DFT results

formula & space group & functional & result \\
\hline
Hf₂TiGa & P4/mmm & DFT-r2SCAN & mean Hf Bader volume 18.8 Å3; mean Ti Bader volume 13.9 Å3; mean Ga Bader volume 22.7 Å3 \\
lithium nickel phosphate (LiNiPO₄) & Cmcm & r²SCAN+U & mean Li Bader volume 3.1 Å3; mean Ni Bader volume 8.8 Å3; mean P Bader volume 2.8 Å3; mean O Bader volume 13.1 Å3 \\
Zr₅PtGa₂ & I4/mcm & DFT-r2SCAN & mean Zr Bader volume 17.0 Å3; mean Pt Bader volume 31.0 Å3; mean Ga Bader volume 22.2 Å3 \\
Mg₃GaAs₃ & Pnma & DFT-r2SCAN & mean Mg Bader volume 6.6 Å3; mean Ga Bader volume 15.6 Å3; mean As Bader volume 35.2 Å3 \\
Tl₆TeO₁₂ & R-3 & DFT-r2SCAN & mean Tl Bader volume 15.8 Å3; mean Te Bader volume 8.8 Å3; mean O Bader volume 13.0 Å3 \\
LaY₃Mg₄ & P4/mmm & DFT-r2SCAN & mean La Bader volume 32.3 Å3; mean Y Bader volume 24.5 Å3; mean Mg Bader volume 30.7 Å3 \\
MnV₂TeO₇ & P-1 & r²SCAN+U & mean Mn Bader volume 10.0 Å3; mean V Bader volume 7.6 Å3; mean Te Bader volume 19.3 Å3; mean O Bader volume 14.3 Å3 \\
K₂Cu(C₂O₄)₂·4H₂O & P2₁/c & r²SCAN+U+rVV10 & mean K Bader volume 18.9 Å3; mean Cu Bader volume 10.6 Å3; mean H Bader volume 1.9 Å3; mean C Bader volume 4.6 Å3; mean O Bader volume 16.5 Å3 \\
C₆H₆Cl₂N₄O₂ & P-1 & r²SCAN+rVV10 & mean C Bader volume 6.4 Å3; mean H Bader volume 5.5 Å3; mean O Bader volume 16.3 Å3; mean N Bader volume 14.7 Å3; mean Cl Bader volume 29.1 Å3 \\
clinopyroxene CaMnSi₂O₆ & - & r²SCAN+U & mean Ca Bader volume 11.9 Å3; mean Mn Bader volume 9.5 Å3; mean Si Bader volume 2.8 Å3; mean O Bader volume 14.8 Å3 \\
Y₁₂InGa₆ & Im-3 & DFT-r2SCAN & mean Y Bader volume 21.8 Å3; mean In Bader volume 53.2 Å3; mean Ga Bader volume 31.5 Å3 \\
NaTl₃Mo₂O₈ & P-3m1 & DFT-r2SCAN & mean Na Bader volume 8.7 Å3; mean Tl Bader volume 27.9 Å3; mean Mo Bader volume 10.8 Å3; mean O Bader volume 16.8 Å3 \\
NbRuGa & P-62m & DFT-r2SCAN & mean Nb Bader volume 13.9 Å3; mean Ru Bader volume 18.6 Å3; mean Ga Bader volume 13.9 Å3 \\
AgCuZnGeTe₄ & I-4 & r²SCAN+rVV10 & mean Ag Bader volume 24.3 Å3; mean Cu Bader volume 16.7 Å3; mean Zn Bader volume 17.5 Å3; mean Ge Bader volume 21.2 Å3; mean Te Bader volume 36.8 Å3 \\
La4SbAsS2 & P2/m & r²SCAN+rVV10 & mean La Bader volume 23.3 Å3; mean Sb Bader volume 40.6 Å3; mean As Bader volume 35.2 Å3; mean S Bader volume 30.0 Å3 \\
Sr₂Ga₂O₅ & Pbca & DFT-r2SCAN & mean Sr Bader volume 16.5 Å3; mean Ga Bader volume 9.1 Å3; mean O Bader volume 15.5 Å3 \\
SrMgPd2Ga & I-4m2 & DFT-r2SCAN & mean Sr Bader volume 19.2 Å3; mean Mg Bader volume 6.7 Å3; mean Pd Bader volume 29.3 Å3; mean Ga Bader volume 20.0 Å3 \\
CrNi₈Ir₂ & C2/m & DFT-r2SCAN & mean Cr Bader volume 9.9 Å3; mean Ni Bader volume 10.7 Å3; mean Ir Bader volume 15.4 Å3 \\
C₁₆H₂₆Co₂O₄P₂ & P-1 & r²SCAN+rVV10 & mean Co Bader volume 10.5 Å3; mean H Bader volume 6.9 Å3; mean C Bader volume 11.2 Å3; mean P Bader volume 9.6 Å3; mean O Bader volume 20.4 Å3 \\
AuZn₃ & Pm-3n & DFT-r2SCAN & mean Au Bader volume 21.4 Å3; mean Zn Bader volume 13.0 Å3 \\
diantimony trioxide (Sb₂O₃) & P2₁/c & DFT-r2SCAN & mean Sb Bader volume 21.7 Å3; mean O Bader volume 16.0 Å3 \\
LaRh₃Bi₂ & P2₁/m & DFT-r2SCAN & mean La Bader volume 22.0 Å3; mean Rh Bader volume 20.2 Å3; mean Bi Bader volume 24.5 Å3 \\
Rb₅Tl₃O & Cmcm & DFT-r2SCAN & mean Rb Bader volume 33.5 Å3; mean Tl Bader volume 49.9 Å3; mean O Bader volume 23.6 Å3 \\
Ba4Ru3PoO12 & C2/m & DFT-r2SCAN & mean Ba Bader volume 22.9 Å3; mean Ru Bader volume 10.5 Å3; mean Po Bader volume 14.3 Å3; mean O Bader volume 13.0 Å3 \\